First-principles data

MgSn2Sb2 (R-3m), in the unit cell of MgSn2As2 by r²SCAN => electronic density of states near the Fermi level (within about 0.2 eV) 0.248 states/eV per atom, Hill shear modulus 40.34 GPa, E_VRH 105.7 GPa, c11 151.8 GPa, c12 58.94 GPa, c13 75.37 GPa
Ge3S2Te4 (P3m1) by N12-SX => electronic density of states near the Fermi level (within about 0.2 eV) 0.499 states/eV per atom
VGe2 (P6_222), (0001) biaxial strain, ε = +1% by MGGAC (remark: doubtful: the average over energy may be far from the value at the Fermi level itself, and can even change the other way) => electronic density of states near the Fermi level (within about 0.2 eV) 0.544 states/eV per atom
Co2IrNi3Ga2 (P-4m2), under biaxial strain of +1.5% in the (001) plane, other dimensions fixed by r²SCAN => electronic density of states near the Fermi level (within about 0.2 eV) 0.607 states/eV per atom, degree of spin polarisation around E_F -50.37 %, maximum spin magnetic moment on a single atom 1.825 Bohr magnetons, strain energy per atom 6.898 meV atom⁻¹, average in-plane stress (tensile positive) 5.879 GPa
δ-TaN (Fm-3m), P = 5 GPa by r²SCAN => electronic density of states near the Fermi level (within about 0.2 eV) 0.392 states/eV per atom, Fermi velocity averaged over the Fermi surface 10.31 10⁵ m/s
cubic LaTiO3, P = 4 GPa by SCAN => electronic density of states near the Fermi level (within about 0.2 eV) 0.398 states/eV per atom
HfTi2Se6 (C2/m), (001) biaxial strain, ε = -1.6% by v2-sregTM => electronic density of states near the Fermi level (within about 0.2 eV) 0.103 states/eV per atom
NiCo4Ge2 (R-3m), (0001) biaxial strain, ε = +0.75% by HSE06 => electronic density of states near the Fermi level (within about 0.2 eV) 0.446 states/eV per atom, degree of spin polarisation around E_F -47.32 %, maximum spin magnetic moment on a single atom 1.610 Bohr magnetons
Co4PtAl3 (P4mm) by r²SCAN => electronic density of states near the Fermi level (within about 0.2 eV) 0.517 states/eV per atom, degree of spin polarisation around E_F -40.49 %, maximum spin magnetic moment on a single atom 2.063 Bohr magnetons
Nd2Ir3RhGe4 (P-4m2), P = 5 GPa by vdW-DF-cx => electronic density of states near the Fermi level (within about 0.2 eV) 0.531 states/eV per atom
SrMgIn2Ga2 (P-3m1) by PBEsol => electronic density of states near the Fermi level (within about 0.2 eV) 0.458 states/eV per atom
NbSn2Se6 (C2/m) by r²SCAN+D3(BJ) => electronic density of states near the Fermi level (within about 0.2 eV) 0.203 states/eV per atom
ZrTi3Co2Pb2 (Pm) by optB88-vdW => electronic density of states near the Fermi level (within about 0.2 eV) 0.882 states/eV per atom
WRu2Pt (Amm2) by mBEEF => electronic density of states near the Fermi level (within about 0.2 eV) 0.650 states/eV per atom
Sn2ZrS4Te2 (P-3m1), -2.25% uniaxial deformation along [11-20] by rev-vdW-DF2 => electronic density of states near the Fermi level (within about 0.2 eV) 0.422 states/eV per atom, strain energy per atom 2.673 meV atom⁻¹, longitudinal stress in uniaxial tension (+) or compression (−) -1.482 GPa
PdPbS4 (P2/m), on the lattice of PdSnS4 by HSE06+D3(BJ) => electronic density of states near the Fermi level (within about 0.2 eV) 0.028 states/eV per atom
Ca2CuRh3 (R-3m) by WC => electronic density of states near the Fermi level (within about 0.2 eV) 0.988 states/eV per atom
1T-VTe2 (P-3m1), +1% uniaxial strain along [0001], other dimensions held by LDA => electronic density of states near the Fermi level (within about 0.2 eV) 0.839 states/eV per atom, Fermi velocity averaged over the Fermi surface 2.818 10⁵ m/s, degree of spin polarisation around E_F -1.74 %, maximum spin magnetic moment on a single atom 0.482 Bohr magnetons, MCA energy density (+ easy axis, − easy plane) -0.812 MJ/m³, orbital contribution to the magnetic moment of the most magnetic element 0.000 Bohr magnetons
Zn3BN3 (P4/mmm) by PBEsol => electronic density of states near the Fermi level (within about 0.2 eV) 0.069 states/eV per atom, c11 286.9 GPa, c12 82.74 GPa, c13 83.91 GPa, c33 277.7 GPa, c44 20.34 GPa
NiGe (P63/mmc) by PBEsol => electronic density of states near the Fermi level (within about 0.2 eV) 0.473 states/eV per atom, Fermi velocity averaged over the Fermi surface 6.808 10⁵ m/s
La2Rh3Zn (R-3m) by HSE06 => electronic density of states near the Fermi level (within about 0.2 eV) 0.349 states/eV per atom, Hill shear modulus 36.10 GPa, E_VRH 97.72 GPa, c11 164.7 GPa, c12 59.10 GPa, c13 87.41 GPa
CaPdNiGa2 (I-4m2), P = 2.5 GPa by PBEsol => electronic density of states near the Fermi level (within about 0.2 eV) 0.488 states/eV per atom
ZrTa2SiC4 (P3m1) by r²SCAN-L => electronic density of states near the Fermi level (within about 0.2 eV) 0.616 states/eV per atom
PtIrNi (P3m1), on the lattice of PtCoNi by HSE06 => electronic density of states near the Fermi level (within about 0.2 eV) 0.899 states/eV per atom
rutile RuO2, +4.5% shear deformation between [100] and [001] by PBEsol+SOC => electronic density of states near the Fermi level (within about 0.2 eV) 0.597 states/eV per atom
TiMn2S6 (C2/m), P = 1 GPa by r²SCAN-L => electronic density of states near the Fermi level (within about 0.2 eV) 0.207 states/eV per atom, degree of spin polarisation around E_F -20.78 %, maximum spin magnetic moment on a single atom 2.795 Bohr magnetons
V2Mn3CoSn2 (R3m) by optB88-vdW (remark: doubtful: the average over energy may be far from the value at the Fermi level itself, and can even change the other way) => electronic density of states near the Fermi level (within about 0.2 eV) 0.448 states/eV per atom
Ca2Zn6SiGe (Amm2) by optB88-vdW => electronic density of states near the Fermi level (within about 0.2 eV) 0.271 states/eV per atom
LaAu2Zn2 (I4/mmm) by HSE06 => electronic density of states near the Fermi level (within about 0.2 eV) 0.517 states/eV per atom
BaAgSi6 (P4/mmm) by SOGGA11 => electronic density of states near the Fermi level (within about 0.2 eV) 0.327 states/eV per atom
Ni3N2 (R-3c) by r²SCAN => electronic density of states near the Fermi level (within about 0.2 eV) 1.052 states/eV per atom
AgCu4PtSn2 (Pmm2) by r²SCAN => electronic density of states near the Fermi level (within about 0.2 eV) 0.293 states/eV per atom